First-principles data

[vdW-DF-cx] Ba2GaPO6 (Pmm2), on the lattice of Ba2GaVO6 (remark: doubtful): density of states within about 0.2 eV of the Fermi level = 0.046 states/eV per atom
[GGA-PBEsol] Ge3C (P-4m2), +2.4% biaxial strain in the (110) plane: density of states within about 0.2 eV of the Fermi level = 0.108 states/eV per atom, mean in-plane stress, positive in tension = 4.014 GPa
[GGA-PBEsol] L12 AuCu3 (Pm-3m): density of states within about 0.2 eV of the Fermi level = 0.281 states/eV per atom, mean Fermi velocity = 8.247 10⁵ m/s
[optB88-vdW] tetragonal SnGe₃ (P4̄m2, No. 115), -1% isotropic strain within the (100) plane: density of states within about 0.2 eV of the Fermi level = 0.077 states/eV per atom, energy relative to the unstrained cell = 1.851 meV/atom, mean in-plane stress, positive in tension = -1.111 GPa
[AM05] orthorhombic TaWO₄ (Cmmm, No. 65) (remark: doubtful): density of states within about 0.2 eV of the Fermi level = 0.445 states/eV per atom
[GGA-PBEsol] HfZrTiN3 (Imm2), +1.6% uniaxial strain along [100]: density of states within about 0.2 eV of the Fermi level = 0.383 states/eV per atom, energy relative to the unstrained cell = 3.333 meV/atom, uniaxial stress, positive in tension = 6.143 GPa
[LDA] TiGeSi (Fdd2), +2.4% shear strain between [100] and [001]: density of states within about 0.2 eV of the Fermi level = 0.355 states/eV per atom, energy relative to the unstrained cell = 2.922 meV/atom, shear stress = 2.735 GPa
[WC] orthorhombic Fe₄Co₃Pd (Cmmm, No. 65): density of states within about 0.2 eV of the Fermi level = 0.996 states/eV per atom, spin polarisation near the Fermi level = -70.02 %, largest spin moment on one atom = 2.831 μB
[r²SCAN] Mg2Cu3Zn (R-3m): density of states within about 0.2 eV of the Fermi level = 0.381 states/eV per atom
[LDA] ScBN2 (Pmmn): density of states within about 0.2 eV of the Fermi level = 0.164 states/eV per atom
[WC] orthorhombic CoNiGeSi (Pmm2, No. 25), -1.2% isotropic strain within the (010) plane: density of states within about 0.2 eV of the Fermi level = 0.515 states/eV per atom, mean Fermi velocity = 3.160 10⁵ m/s
[RPBE] monoclinic Pd₄GeSi₃ (Pm, No. 6), -1% isotropic strain within the (010) plane: density of states within about 0.2 eV of the Fermi level = 0.241 states/eV per atom
[LDA] hexagonal VBC (P6̄m2, No. 187): density of states within about 0.2 eV of the Fermi level = 0.643 states/eV per atom, mean Fermi velocity = 4.431 10⁵ m/s
[GGA-PBE] monoclinic Pd₂Ni₂SiGe₃ (Pm, No. 6), -1% isotropic strain within the (001) plane: density of states within about 0.2 eV of the Fermi level = 0.298 states/eV per atom
[GGA-PBEsol] monoclinic Ag₂CuSn (P2₁/m, No. 11), (010) biaxial strain, ε_∥ = -2.25%, ε_⊥ = 0: density of states within about 0.2 eV of the Fermi level = 0.239 states/eV per atom, energy relative to the unstrained cell = 13.71 meV/atom, mean in-plane stress, positive in tension = -5.997 GPa
[LDA] WPdGe (P-62m): density of states within about 0.2 eV of the Fermi level = 0.663 states/eV per atom